La2BaO2F4 in #129 / DD-r²SCANH with spin-orbit coupling / calculated electronic band gap: 7.44 eV